Calculated properties

LAK on r²SCAN geometries predicts that a Zn atom (bonded to 4 O at 1.90 to 2.04 Å) (the lower in coupling of 2 such) in In-Ga-Zn oxide (amorphous, 1:3:6 metal atomic ratio) (defect-free, quenched sample 1) (remark: such values missed their lab check; a learned potential made the glass) has a C_Q(⁶⁷Zn) of 24.2 MHz.

r2SCAN meta-GGA predicts that a Zn atom (bonded to 4 O at 1.90 to 2.04 Å) in amorphous InGaZnO$_4$ with a low mass density of 5.53 g cm⁻³ (defect-free, quenched sample 1) (remark: such values missed their lab check; a learned potential made the glass) has a C_Q(⁶⁷Zn) of -19.9 MHz and a quadrupolar asymmetry of 0.66.

r²SCAN with semicore states gives a Zn atom (bonded to 4 O at 1.95 to 2.00 Å) in amorphous In-Zn mixed oxide with a molar In-to-Zn ratio of 2:1 (defect-free, quenched sample 2) (remark: such values missed their lab check; a learned potential made the glass) a C_Q(⁶⁷Zn) of -18.6 MHz.

HSE06 on r²SCAN geometries gives a Zn atom (bonded to 4 O at 1.87 to 2.06 Å) in In-Ga-Zn oxide (amorphous, 1:3:2 metal atomic ratio) (defect-free, quenched sample 3) (remark: such values missed their lab check; a learned potential made the glass) a C_Q(⁶⁷Zn) of 27.0 MHz.

LAK on r²SCAN geometries gives a Zn atom (bonded to 4 O; 3.17 Å from the defect) at an O vacancy holding one H (charge +1; as H on metal; the missing O was bonded to 1 In and 2 Ga; nearest metals Ga at 1.8 Å, In at 2.0 Å, Ga at 2.7 Å, Zn at 3.2 Å and In at 3.3 Å) in amorphous In-Ga-Zn oxide (In:Ga:Zn = 2:1:1) (remark: such values missed their lab check; a learned potential made the glass; the sign means little, as η is near 1) a C_Q(⁶⁷Zn) of 26.0 MHz.

LAK on r²SCAN geometries predicts that a Zn atom (bonded to 5 O at 2.01 to 2.21 Å) in In-Ga-Zn oxide (amorphous, 5:1:3 metal atomic ratio) (defect-free, quenched sample 1) (remark: such values missed their lab check; a learned potential made the glass) has a C_Q(⁶⁷Zn) of 14.0 MHz.

r2SCAN meta-GGA gives a Zn atom (bonded to 5 O; 3.86 Å from the defect) at an O vacancy holding one H (charge -1; as H on metal; the missing O was bonded to 1 In, 2 Ga and 1 Zn; nearest metals Zn at 1.5 Å, Ga at 1.8 Å, Ga at 2.1 Å, Zn at 2.6 Å and In at 3.6 Å) in In-Ga-Zn oxide (amorphous, 2:3:1 metal atomic ratio) (remark: such values missed their lab check; a learned potential made the glass; metals trap two of the electrons, and in HSE06 such forms are almost never as stable as charge +1; the sign means little, as η is near 1) a C_Q(⁶⁷Zn) of 18.4 MHz and a quadrupolar asymmetry of 0.93.

r2SCAN meta-GGA predicts that a Zn atom (bonded to 4 O; 3.60 Å from the defect) at an O vacancy holding one H (charge -1; as H on metal; the missing O was bonded to 4 Zn; nearest metals Zn at 1.8 Å, Zn at 1.9 Å, Zn at 2.2 Å, Zn at 2.8 Å and Zn at 3.4 Å) in amorphous In-Zn mixed oxide with a molar In-to-Zn ratio of 1:5 (remark: such values missed their lab check; a learned potential made the glass; it may ionize in a larger cell; metals trap two of the electrons, and in HSE06 such forms are almost never as stable as charge +1) has a C_Q(⁶⁷Zn) of 21.5 MHz and a quadrupolar asymmetry of 0.65.

r2SCAN meta-GGA predicts that a Zn atom (bonded to 4 O at 1.93 to 2.07 Å) in amorphous In-Zn mixed oxide with a molar In-to-Zn ratio of 1:3 (defect-free, quenched sample 1) (remark: such values missed their lab check; a learned potential made the glass) has a C_Q(⁶⁷Zn) of 12.3 MHz and a quadrupolar asymmetry of 0.10.

LAK on r²SCAN geometries gives a Zn atom (bonded to 4 O; 3.71 Å from the defect) at an O vacancy holding one H (charge +1; as H on metal; the missing O was bonded to 3 In and 1 Ga; nearest metals In at 2.0 Å, In at 2.2 Å, In at 2.3 Å, Ga at 2.8 Å and Zn at 3.2 Å) in In-Ga-Zn oxide (amorphous, 3:1:2 metal atomic ratio) (remark: such values missed their lab check; a learned potential made the glass) a C_Q(⁶⁷Zn) of 33.0 MHz.

LAK on r²SCAN geometries gives a Zn atom (bonded to 4 O; 3.11 Å from the defect) at interstitial H (charge -1; as a hydroxyl; nearest metals Ga at 2.5 Å, In at 2.7 Å, Ga at 2.8 Å, In at 3.0 Å and Zn at 3.1 Å) in In-Ga-Zn oxide (amorphous, 1:1:2 metal atomic ratio) (remark: such values missed their lab check; a learned potential made the glass; the structure isn't a minimum in HSE06; metals trap two of the electrons, and in HSE06 such forms are almost never as stable as charge +1; includes a lasting rearrangement of the glass) a C_Q(⁶⁷Zn) of -13.8 MHz.

LAK on r²SCAN geometries predicts that a Zn atom (bonded to 4 O at 1.95 to 2.02 Å) in In-Ga-Zn oxide (amorphous, 4:2:3 metal atomic ratio) (defect-free, quenched sample 5) (remark: such values missed their lab check; a learned potential made the glass) has a C_Q(⁶⁷Zn) of 19.4 MHz.

LAK on r²SCAN geometries predicts that a Zn atom (bonded to 4 O; 2.42 Å from the defect) at interstitial H (charge -1; as a hydroxyl; nearest metals In at 2.3 Å, Zn at 2.4 Å, In at 2.5 Å, Zn at 2.5 Å and In at 2.7 Å) in amorphous In-Ga-Zn oxide (In:Ga:Zn = 4:1:1) (remark: such values missed their lab check; a learned potential made the glass; it may ionize in a larger cell; metals trap two of the electrons, and in HSE06 such forms are almost never as stable as charge +1) has a C_Q(⁶⁷Zn) of -21.3 MHz.

r2SCAN meta-GGA gives a Zn atom (bonded to 5 O; 3.35 Å from the defect) at an O vacancy (charge 0; the missing O was bonded to 2 In and 1 Zn; nearest metals In at 1.7 Å, Zn at 1.8 Å, In at 1.9 Å, In at 3.3 Å and Zn at 3.3 Å) in amorphous In-Ga-Zn oxide (In:Ga:Zn = 3:1:1) (remark: such values missed their lab check; a learned potential made the glass; it may ionize in a larger cell; includes a lasting rearrangement of the glass) a C_Q(⁶⁷Zn) of -13.4 MHz and a quadrupolar asymmetry of 0.46.

HSE06 on r²SCAN geometries gives a Zn atom (bonded to 4 O; 3.34 Å from the defect) at an O vacancy holding one H (charge +1; as H on metal; the missing O was bonded to 3 Ga; nearest metals Ga at 2.0 Å, Ga at 2.4 Å, Ga at 2.5 Å, Ga at 3.1 Å and Zn at 3.5 Å) in amorphous Ga-Zn mixed oxide with a molar Ga-to-Zn ratio of 5:1 (remark: such values missed their lab check; a learned potential made the glass) a C_Q(⁶⁷Zn) of 39.0 MHz.

HSE06 on r²SCAN geometries gives a Zn atom (bonded to 4 O at 1.88 to 2.03 Å) in amorphous In-Zn oxide (In:Zn = 1:2) (defect-free, quenched sample 2) (remark: such values missed their lab check; a learned potential made the glass; the sign means little, as η is near 1) a C_Q(⁶⁷Zn) of -24.0 MHz.

r²SCAN with semicore states predicts that a Zn atom (bonded to 4 O at 1.87 to 2.16 Å) in In-Ga-Zn oxide (amorphous, 2:1:3 metal atomic ratio) (defect-free, quenched sample 1) (remark: such values missed their lab check; a learned potential made the glass) has a C_Q(⁶⁷Zn) of -34.9 MHz.

r2SCAN meta-GGA predicts that a Zn atom (bonded to 4 O; 2.99 Å from the defect) at an O vacancy (charge +2; the missing O was bonded to 1 In and 2 Ga; nearest metals Ga at 1.7 Å, Ga at 2.1 Å, In at 2.8 Å, Zn at 3.0 Å and Ga at 3.4 Å) in In-Ga-Zn oxide (amorphous, 1:4:1 metal atomic ratio) (remark: such values missed their lab check; a learned potential made the glass; the sign means little, as η is near 1) has a C_Q(⁶⁷Zn) of 24.0 MHz and a quadrupolar asymmetry of 0.97.

LAK on r²SCAN geometries predicts that a Zn atom (bonded to 4 O; 2.51 Å from the defect) at interstitial H (charge +1; as a hydroxyl; nearest metals In at 2.3 Å, Zn at 2.5 Å, In at 2.6 Å, In at 2.6 Å and In at 2.9 Å) in amorphous In-Zn mixed oxide with a molar In-to-Zn ratio of 1:1 (remark: such values missed their lab check; a learned potential made the glass) has a C_Q(⁶⁷Zn) of -20.2 MHz.

LAK on r²SCAN geometries predicts that a Zn atom (bonded to 4 O; 3.97 Å from the defect) at an O vacancy holding one H (charge -1; as H on metal; the missing O was bonded to 4 Zn; nearest metals Zn at 1.6 Å, Zn at 1.8 Å, Zn at 1.9 Å, Zn at 2.1 Å and Zn at 2.9 Å) in amorphous Ga-Zn mixed oxide with a molar Ga-to-Zn ratio of 1:2 (remark: such values missed their lab check; a learned potential made the glass; it may ionize in a larger cell; metals trap two of the electrons, and in HSE06 such forms are almost never as stable as charge +1) has a C_Q(⁶⁷Zn) of 22.8 MHz.

r²SCAN with semicore states predicts that a Zn atom (bonded to 3 O at 1.82 to 1.93 Å) in amorphous Ga-Zn oxide (Ga:Zn = 1:5) (defect-free, quenched sample 2) (remark: such values missed their lab check; a learned potential made the glass) has a C_Q(⁶⁷Zn) of 55.6 MHz.